Calculated properties

formula; symmetry; case; theory; remark; result
MgAgGaSe3; Cm; -; EV93; -; "computed largest E_g near the Fermi energy 0.826 eV; computed HOMO-LUMO gap 0.826 eV"
ZrPd2Sb; P63/mmc; -; PBEsol; -; DOS within ~0.2 eV of E_F 0.630 states/eV per atom
In4Sn4BiSb3; P3m1; -; MACE-MPA-0 (machine-learned potential); -; volume per atom 30.4 Å³/atom
Ba3Ag5; -; slab cut parallel to the (110) plane, thickness ≈ 9 Å; AM05; -; DOS within ~0.2 eV of E_F 0.496 states/eV per atom
tetradymite-type Sb2SeTe2; -; Te-site Br (Br_Te), 1 of 14 replaced; BEEF-vdW; -; computed HOMO-LUMO gap 0.000 eV
(1 1 0) Co2PdAl3 surface; P4/mmm; thickness t = 5.9 Å; r²SCAN; -; "average nearest-neighbor distance 2.480 Å; slab thickness d between the centres of the outermost atoms 4.113 Å; smallest interatomic separation 2.431 Å"
RbK2Cl3; Immm; -; LDA; -; "computed largest E_g near the Fermi energy 4.640 eV; computed HOMO-LUMO gap 4.640 eV"
Rb2KAt3; P-3m1; -; HISS; -; computed minimum vertical band gap 4.170 eV
Hf2Nb7C6; P1; -; PET-OMAD-S (machine-learned potential); -; ΔE_f -0.67 eV atom⁻¹
TaCuGa2; P4/mmm; Ga-site Ge (Ge_Ga), 1 of 16 replaced; r²SCAN; -; DOS within ~0.4 eV of E_F 0.238 states/eV per atom
Ga3NPAs; P3m1; neutral As vacancy (site 1 of 2), 36-atom cell; HSE06; doubtful; total magnetization of the cell 1 μB
(1 0 0) TaPd3 surface; Pmmn; thickness t = 6.8 Å; PBEsol; -; E_vac − E_F 4.88 eV
(0 0 1) Ag4Al7 surface; C2/m; thickness t = 19.7 Å; r²SCAN; -; surface energy per unit area 1.04 J m-2
V4Cr3; Cm; -; PBEsol; -; volume per atom 12.1 Å³/atom
In3SbTe6; Pm; -; rev-vdW-DF2; -; "DOS within ~0.4 eV of E_F 0.369 states/eV per atom; E_mix (ref. In2Te3 and Sb2Te3, both R-3m) -1.532 meV per atom"
(1 1 0) CaScSe2 surface; P4/mmm; thickness t = 14.0 Å; PBEsol; -; DOS within ~0.2 eV of E_F 0.459 states/eV per atom